| formula | space group | system | method | remark | result | expt. |
|---|---|---|---|---|---|---|
| ReTe2 | P-3m1 | - | rev-vdW-DF2 | - | volume 25.3 Å³/atom | - |
| tetragonal tungsten molybdenum oxide (W2MoO9) | No. 123 | 1.5 GPa | PBE | doubtful | density of states within about 0.4 eV of the Fermi level 0.102 states/eV per atom | - |
| CaInNH2 | P-6m2 | at 3 GPa | rev-vdW-DF2 | - | change in volume -14.52 % | - |
| CdGeNAs | P3m1 | at 2 GPa | PBE | - | lattice constant a 3.767 Å; lattice constant c 6.364 Å; density 5.818 g/cm³; mean distance to the nearest neighbour 2.102 Å; shortest distance from Cd to its first shell of neighbours 2.267 Å; longest distance from Cd to its first shell of neighbours 2.267 Å | - |
| monoclinic platinum palladium selenide (PtPdSe4) | No. 14 | - | LDA (VWN) | - | calculated band gap 0.00 eV | - |
| trigonal Ba3Ga3Si2TaO14 | No. 150 | - | LDA | - | mean electron effective mass 0.58 m_e | - |
| orthorhombic ordered Ge0.5Si0.5O2 | No. 20 | - | PBEsol | - | mean electron effective mass 0.52 m_e | - |
| rhombohedral strontium aluminum zirconium oxide (SrAl2ZrO6) | No. 155 | 3 GPa | PBE | - | mean electron effective mass 1.42 m_e | - |
| orthorhombic Cs2SnPbBr3Cl3 | No. 47 | - | r2SCAN | - | mean electron effective mass 0.17 m_e | - |
| tetragonal ThGeO4 | No. 88 | (001) plane strained biaxially by +1.5%, remaining dimensions unchanged | PBEsol | - | energy relative to the unstrained cell 7.609 meV/atom; mean in-plane stress, positive in tension 6.252 GPa | - |
| β-Si3N4 | - | biaxially strained by +1.5% in the (11-20) plane | PBE0@PBE | - | calculated smallest direct gap 6.532 eV | unstrained Si3N4 (γ, spinel, Fd-3m): band gap 5.05 eV (direct) |
| MnFePdNi5 | Amm2 | +1.5% biaxial strain in the (001) plane | PBE | - | calculated band gap 0.00 eV | - |